Q: What does DFT-r2SCAN give for CaRhPN (space group P4/nmm)?
A: The free-carrier plasma frequency is 3.26 eV, the root mean square (RMS) electron velocity on the Fermi surface is 5.73 ×10⁵ m/s, the bulk resistivity × electron mean free path is 26.9 ×10⁻¹⁶ Ω m², the lowest plasma frequency ωp is 2.67 eV, the maximum plasma energy ħω_p is 3.52 eV and the ρλ product along the best axis is 22.9 ×10⁻¹⁶ Ω m².

Q: What does r2SCAN+U give for Na4BaCu3F12 (space group Im-3)?
A: The mean Bader charge on sodium atoms is 0.89 e, the mean Bader charge on barium atoms is 1.73 e, the mean Bader charge on copper atoms is 1.39 e and the mean Bader charge on fluorine atoms is -0.79 e.

Q: What does DFT-r2SCAN give for Mg4Co7Sb6 (space group Im-3m)?
A: The Sb quadrupolar coupling magnitude is 33.1 MHz and the highest Sb NQR frequency is 9.84 MHz.

Q: What does r2SCAN+rVV10 give for KPbSb (space group P63mc)?
A: The CBM effective mass is 0.26 m0.